{"compound": "[Ba(C2H3O2)(H2O)8]⁺ cation in water", "system": "tricapped trigonal prismatic, singlet, ligand bound by 1 carboxyl O; ligand, in any protonation state: acetate", "method": "ωB97M-V/SMD//B3LYP-D4 with no outer waters", "ε_HOMO [eV]": -10.027, "LUMO energy (may be a diffuse state) [eV]": 0.276, "continuum solvation energy [kJ/mol]": -345.3, "electric dipole moment with respect to the center of mass [D]": 15.38}
{"compound": "aqueous-phase scission of the silicon–nitrogen bond in Si(CH3)3-NHSiH3 (a molecular model for SiCN) by the H2PO4⁻ ion", "system": "3 further explicit waters, etchant at 1 mol/L, direct path with no adduct", "method": "ωB97M-V/C-PCM//B3LYP-D4", "remark": "this method missed its lab check; the change with temperature is unreliable; ωB97M-V's Si-N barriers are far below those from measured etch rates", "log10(k_Eyring/s⁻¹) per bond at 80 °C with 1 mol/L etchant": -5.7, "log10(k_Eyring/s⁻¹) per bond at 160 °C with 1 mol/L etchant": -4.1}